Calculated properties

Within transition-state theory on r²SCAN+rVV10, the reaction Ge-O + HBr → Ge-Br + H-O of one molecule with one Ge-O bond in a-GeO2 (single reaction site picked for a low TS: breaking bond 1.75 Å, first shell of attacked Ge 4 O, first shell of leaving O 2 Ge, angle at leaving atom 127°) (remark: not checked against measurements; a learned potential made the glass; may be several orders of magnitude too high; the highest of 2 saddles; no tunnelling or back reaction) is found to have a log10(k/s⁻¹) at 25 °C, with the molecule already next to the bond of 4.6 and a log10 per-bond rate (s⁻¹, equilibrated with 1 bar of gas, 25 °C) of 4.6. Within LAK on r²SCAN geometries, an O atom (bonded to 1 In and 3 Zn; 3.86 Å from the defect) at interstitial H (charge +1; as a hydroxyl; nearest metals Zn at 2.4 Å, Zn at 2.5 Å, Zn at 2.5 Å, Zn at 2.7 Å and In at 3.2 Å) in amorphous oxide with a metal composition of In:Ga:Zn = 1:1:4 (remark: such values missed their lab check; a learned potential made the glass; the sign means little, as η is near 1) is found to have a nuclear quadrupole coupling constant C_Q of ¹⁷O of 0.90 MHz. Within r2SCAN meta-GGA, B on Sn's site in Zn2SnO4 [P4122] is found to have a r_min(B–O), charge state q = +2 of 1.46 Å, an off-center distance of the B dopant, charge state +2 of 0.72 Å, a r_min(B–O), charge state q = 0 of 1.39 Å, an off-center distance of the B dopant, charge state 0 of 1.09 Å, a r_min(B–O), charge state q = -1 of 1.38 Å and an off-center distance of the B dopant, charge state -1 of 1.07 Å. Within ωB97M-V//ωB97X-D3(BJ), the gas-phase ion-pair formation e⁻ + Mg(EtCp)F → Mg(EtCp)⁺ + F⁻ + e⁻ (remark: not checked against measurements) is found to have a minimum energy thermochemically required for the reaction at 0 K of 9.09 eV. The band of the bend of OH bonded to two Hf (the 3rd highest in wavenumber of 4 such; 3 modes per cell) at the reacting site after the step O-H* + MoO2Cl2 → O-MoO2Cl* + HCl on hydroxylated monoclinic HfO2(001), with 7.6 bridging OH per nm² (1.1 nm² cell) was studied in DFT (PBEsol) (remark: such values missed their lab check in r2SCAN+rVV10; the product may have lower forms), where its intensity-weighted mean harmonic frequency equals 786 1/cm. SiH2Cl2* dissociating to SiH2Cl* + Cl* on Co/Si-terminated CoSi(100) at 3.2 Me-amd/nm² (1.56 nm² cell, Me-amd: N,N'-dimethylacetamidinate) was studied in rev-vdW-DF2 (remark: this method missed its lab check on clean surfaces' barriers; the layer has a lower arrangement that the search missed; it binds differently on the clean surface; the clean surface's cell may differ in width), where its transition-state energy relative to that on the clean surface, both referenced to the gas phase equals 1.17 eV. Within DFT (PBEsol), the band of the O-H stretch of hydrogen-bonded OH bonded to Ge (the higher in wavenumber of 2 such; one mode per cell) at the reacting site before the step Ge-O-H* + HfCl4 → Ge-O-HfCl3* + HCl (earlier: GeCl4 binds at O-H and loses Cl as HCl, then H2O replaces the grafted group's Cl with OH, releasing HCl (three times)) on SiO2(101) (α-cristobalite, 4.9 single silanols/nm²) (supercell cross-section 1.6 nm²) (remark: not checked against measurements) is found to have an out-of-plane IR intensity per cell of 35 km/mol. a single Co adatom on Ti-substituted Cu(111) (Ti in 1/4 of the top layer) was studied in transition-state theory on r²SCAN+rVV10 (remark: not checked against measurements; the adatom is metastable, as it's lower once it enters or rearranges the surface; functionals disagree on its spin; the added element's arrangement is assumed; the prefactor is assumed, and may be tenfold off), where its exchange frequency per pathway with a surface atom at 25 °C equals 18 s⁻¹, its exchange frequency per pathway with a surface atom at 100 °C equals 3000 s⁻¹, its exchange frequency per pathway with a surface atom at 250 °C equals 1e+06 s⁻¹ and its exchange frequency per pathway with a surface atom at 400 °C equals 2.7e+07 s⁻¹. interfacial diffusion of P at the Cu(111)/β-Si3N4(0001) coincidence interface (9:1 lattice match, 0° rotation, strains of -0.3% and -0.3% in Si3N4) was studied in DFT (PBEsol) (remark: the same calculation in r2SCAN missed its lab check; an idealized interface), where its migration energy of the P–vacancy pair on Cu sites along [-101] equals 1.00 eV and its migration energy of the P–vacancy pair on Cu sites along [1-21] equals 1.00 eV. Within HSE06 hybrid DFT, a selenium atom occupying an oxygen lattice site (Se_O) in ordered Hf0.5Zr0.5O2 [Cmmm] (4j site coordinated to 2 Hf and 1 Zr atoms, average bond length 2.10 Å) (remark: the host's gap may be too narrow) is found to have a transition level ε(4+/0) measured from the VBM of 2.16 eV and a transition level ε(4+/0) measured down from the CBM of 3.20 eV. C2H6 on the mixed aluminum/ruthenium-terminated RuAl (110) surface was studied in detailed balance with unit sticking on rev-vdW-DF2 (remark: this method missed its lab check on binding energies), where its log10(k_des/s⁻¹) at 200 °C equals 11.0, its log10(k_des/s⁻¹) at 300 °C equals 11.6 and its log10(k_des/s⁻¹) at 400 °C equals 12.0. Within r²SCAN+rVV10, an N atom (in H3N2; bonded to 2 H and N, and to W of the surface) of the adsorbed product of the step N2H4 → NHNH2* + H* (N2H4 dissociates at a bond to H) on W(110)-(2×1) with 0.5 ML of O in threefold hollow sites (adsorption density 0.88 nm⁻²) (remark: the product may have lower forms) is found to have a d(N–H) of 1.02 Å, a N-N bond distance of 1.44 Å, a N–W(surf) bond length of 2.28 Å and a height h above the top non-H atom of the adsorbate-free slab of 0.9 Å. Within transition-state theory on HSE06-D3(BJ)//r²SCAN+rVV10, the reaction O-InMe2* + N2O → O-InMe(OMe)* + N2 (oxidant's insertion; following O-H* + InMe3 → O-InMe2* + CH4; the grafted In is bonded to one O and one OH of the surface) on hydroxylated bixbyite In2O3 (111) bearing 3.4 bridging OH/nm² (slab area 1.78 nm² per cell) (remark: not checked against measurements) is found to have a decadic logarithm of the rate of passage over the barrier (s⁻¹ per empty site) starting from gas at 1 Torr and 100 °C of -24.4, a decadic logarithm of the rate of passage over the barrier (s⁻¹ per empty site) starting from gas at 1 Torr and 200 °C of -18.5, a decadic logarithm of the rate of passage over the barrier (s⁻¹ per empty site) starting from gas at 1 Torr and 300 °C of -14.7, a decadic logarithm of the rate of passage over the barrier (s⁻¹ per empty site) starting from gas at 1 Torr and 400 °C of -12.0, a log10 of the rate constant (s⁻¹) for reaction from the adsorbed state at 100 °C of -18.5 and a log10 of the rate constant (s⁻¹) for reaction from the adsorbed state at 200 °C of -11.8. A neutral B atom on In's site in InN(0001)-(2×2)-In_ad, clean surface (periodic surface cell, 1.30 nm²) was studied in RPBE//r²SCAN+rVV10 (remark: r2SCAN+rVV10 missed its lab check), where its segregation energy from the fifth atomic layer to a threefold top-layer site (negative if favourable) equals -1.72 eV. Within optB88-vdW//rev-vdW-DF2, the reaction Ru(chd)(CO)3* → Ru(chd)(CO)2* + CO* on Ru(10-11) (chd: 1,3-cyclohexadiene) (remark: the same calculation in rev-vdW-DF2 missed its lab check; no saddle, as the path falls straight to the products) is found to have an energy of the highest point on the proposed path relative to the adsorbed reactant of 0.10 eV and an apparent barrier along the proposed path, referenced to the gas-phase reactant of -4.07 eV. Within DFT (PBEsol), the band of the symmetric C-H stretch of CH3 bonded to C (one mode per cell) at the reacting site after the step N-H* + Si(nPr)(OMe)3 → N-Si(nPr)(OMe)2* + MeOH on β-Si3N4(0001) (NH2: 6.0 nm⁻², NH: 6.0 nm⁻²) (supercell cross-section 1.5 nm²) (remark: such values missed their lab check in r2SCAN+rVV10; the product may have lower forms) is found to have a ν̃_harm of 2933 1/cm. Within r²SCAN on HSE06 geometries, Mg on Al's site next to Zn on Al's site in wurtzite AlN [P63mc] (charge -1, spin 1/2, about Cs symmetry, nucleus: Zn with 4 N at 1.97 to 2.11 Å, part of the defect, 2.11 Å from the atom with the most spin) is found to have a C_Q(⁶⁷Zn) of 38.4 MHz and a site spin magnetisation (Voronoi-cell integration) of 0.059 electrons. Ba on In's site in zinc-blende InSb [F-43m] (in the growth that favours it most, with chemical potentials relative to the elements of -2.48 eV for Ba and -0.3 eV for In) was studied in r²SCAN+rVV10 with HSE06 band edges + a hydrogenic model with r²SCAN's band mass (remark: an unsure finite-size correction; not converged with the cell's size; not checked against measurements), where its charge-state 0 formation energy (E_F at the VB maximum) equals 2.48 eV. Within HSE06 hybrid DFT, a substitutional boron atom complexed with a substitutional sulfur atom (B_Si–S_Si) in diamond cubic Si [Fd-3m] (ground-state structure at each charge state q) is found to have a transition level ε(1+/0) measured from the VBM of 0.84 eV, a linear pressure coefficient of ε(+1/0) − E_VBM of -7 meV/GPa and a pressure coefficient of E_C − ε(+1/0) of -11 meV/GPa. Within RPBE//rev-vdW-DF2, Rh(acac)(cod) adsorbed on Rh(111) precovered with 4.5 C2H5 per nm² (1.57 nm² cell, acac: acetylacetonate, cod: 1,5-cyclooctadiene) (remark: the same calculation in rev-vdW-DF2 missed its lab check on clean surfaces; it binds differently on the clean surface) is found to have a shift in adsorption energy vs. the clean surface (positive if weaker) of 0.83 eV. Within r²SCAN+rVV10, the reaction Ga(CH3)3(g) + H* → Ga(CH3)2* + CH4(g) (exchange with a surface group; the molecule's C atom bonds to the surface group's H atom, and the rest of the molecule stays on the surface) at a surface N atom on H-covered InN(000-1) (H on three top atoms in four, 1.30 nm² cell) is found to have a difference in zero-point energy between the transition state and the adsorbed state of -0.14 eV, a ZPE correction to the transition state energy, referenced to the separated reactants of -0.08 eV, a ZPE(adsorbed state before reaction) − ZPE(separated reactants) of 0.06 eV and a zero-point energy correction to the reaction energy from the separated reactants to the separated products of -0.01 eV. the gas-phase ion-pair formation e⁻ + In(NMe2)2 → In(NMe2)⁻ + NMe2⁺ (rearranged) + e⁻ was studied in r²SCAN-D4//ωB97X-D3(BJ) (remark: not checked against measurements), where its minimum energy thermochemically required for the reaction at 0 K equals 6.35 eV. Within transition-state theory on r²SCAN+rVV10, a single cobalt adatom at an A-type step, with its square microfacet, on Re(0001) (remark: this method missed its lab check on barriers; functionals disagree on its spin) is found to have a single-path rate of terrace migration by hopping at 25 °C of 1.3e+08 s⁻¹, a single-path rate of terrace migration by hopping at 100 °C of 9.6e+08 s⁻¹, a single-path rate of terrace migration by hopping at 250 °C of 9.7e+09 s⁻¹ and a single-path rate of terrace migration by hopping at 400 °C of 3.5e+10 s⁻¹. Within r2SCAN meta-GGA, an O atom (bonded to 3 Ga; 2.55 Å from the defect) at an O vacancy (charge +2; the missing O was bonded to 3 Ga; nearest metals Ga at 2.2 Å, Ga at 2.6 Å, Ga at 2.9 Å, Ga at 3.1 Å and Ga at 3.1 Å) in In-Ga-O in the amorphous phase (In:Ga at. ratio 1:5) (remark: not checked against measurements; a learned potential made the glass; without the cell's charged background, about 0.2 eV higher per unit of positive charge; with the core hole its sign may differ) is found to have an O 1s binding energy shift in the initial-state approximation, relative to the O mean in the pristine film of 1.23 eV and an initial-state ΔBE(O 1s) vs. the same atom without the defect of 0.52 eV. Within HSE06 hybrid DFT, a bismuth atom occupying a lanthanum lattice site (Bi_La) in hexagonal La2O3 (remark: this charge state isn't settled) is found to have a r_min(Bi–O), charge state q = -2 of 2.36 Å and an off-center distance of the Bi dopant, charge state -2 of 0.26 Å. model 3 of an O vacancy near the interface of SiO2 on polar 4H-SiC faces (a-SiO2, 3.2 Å from interface 1 with the Si-terminated (0001) face of 4H-SiC, 2-Si-bonded site) was studied in r2SCAN meta-GGA (remark: one site in one model; the same calculation in HSE06 missed its lab check), where its effective correlation energy U_eff at charge state +1 equals -1.26 eV, its effective correlation energy U_eff at charge state 0 equals 6.30 eV and its effective correlation energy U_eff at charge state -1 equals -1.98 eV. Within HSE06 hybrid DFT, interstitial O in amorphous In-Zn oxide (In:Zn = 1:1) (Fermi level at the conduction band minimum, against ½O2) (remark: a learned potential made the glass; not checked against measurements, and a related check on crystals missed) is found to have a standard deviation of the defect formation energy across sites (q = 0) of 0.13 eV. Within harmonic transition-state theory on rev-vdW-DF2, the reaction Pt(acac)2* + O* → Pt(acac)* + CH3C(O)2CHC(CH3)O* on Pt(111) (acac: acetylacetonate) (remark: this method missed its lab check on barriers; the saddle is only one stage's, and another may be higher; DFT didn't follow the whole path) is found to have a log10 k_fwd (s⁻¹ per site, unit coverages) at 200 °C of -4.9, a log10 k_fwd (s⁻¹ per site, unit coverages) at 300 °C of -2.0, a log10 k_fwd (s⁻¹ per site, unit coverages) at 400 °C of 0.0 and a log10(k_rev/s⁻¹) at 300 °C, per site at unit coverages of 2.8. the aqueous reaction HF + Si(OH)2(OSiH3)(CH2NH2) → SiF(OH)2(CH2NH2) + SiH3(OH) (undissociated molecules at 1 mol/L in pure water, no explicit solvent) was studied in ωB97M-V/C-PCM//B3LYP-D4 (remark: checked against only a few measurements), where its free energy of reaction ΔG_r (T = 25 °C) equals -27.1 kJ mol⁻¹. An O atom (bonded to 3 In and 1 Zn at 1.88 to 2.36 Å) in In-Zn-O in the amorphous phase (In:Zn at. ratio 1:3) (melt-quench model no. 6, without defects) was studied in HSE06 on r²SCAN geometries (remark: such values missed their lab check; a learned potential made the glass), where its nuclear quadrupole coupling constant C_Q of ¹⁷O equals 3.09 MHz. A carbon interstitial defect (C_i) in Al7BN8 [Cm] (ordered alloy) was studied in r2SCAN meta-GGA (remark: the spin is unsure; a lower state may be missing), where its number of unpaired electrons in the +1 charge state equals 1. Within r2SCAN meta-GGA, polar orthorhombic (Pca21) HfO2 with Ti on 6.25% of the cation sites (clamped to the polar phase's (111) plane at -2% biaxial strain, in its own lowest orientation, one quasi-random Hf30Ti2O64 cell) (remark: not checked against measurements) is found to have a shortest axis of the pseudocubic unit cell of 4.984 Å, a median of the three pseudocubic lattice parameters of 5.002 Å and a length of the longest pseudocubic cell edge of 5.192 Å.